Crystal & Case & Method & Remark & q$_{B}$(reacting W, TS) from Bader charge analysis [e] & q$_{B}$(reacting C, TS) from Bader charge analysis [e] & q$_{B}$(reacting H, TS) from Bader charge analysis [e] \\
\hline
bare W(110) & reaction Hf(NEtMe)4 → C12H31HfN4* + H* (by C-H scission; Hf(NEtMe)4 = tetrakis(ethylmethylamido)hafnium) at a full inhibitor layer of pyridine (bound by pyridine → C5H4N* + ½ H2; 4.7 per nm²), 1.48 nm² cell & r2SCAN+rVV10 & an unconfirmed saddle; the inhibitors move aside, over an unknown barrier & 0.27 & -0.24 & -0.16 \\